Computed values

* α-cristobalite SiO2(101) with 4.9 single silanols per nm², surface O atom (bonded to Si, and to Mo of the adsorbate; 0.3 Å below the adsorbate-free surface's top heavy atom) beside the adsorbed product of the step O-MoCl4* + AlMe3 → O-MoMeCl3* + AlMe2Cl (earlier: MoCl5 binds at O-H and loses Cl as HCl), coverage 0.61 per nm²: r2SCAN on r2SCAN+rVV10 geometries (remark: the product may have lower forms) ground-state Bader charge of O -1.25 e, Bader charge on core-ionised O, counting the hole's positive charge -0.78 e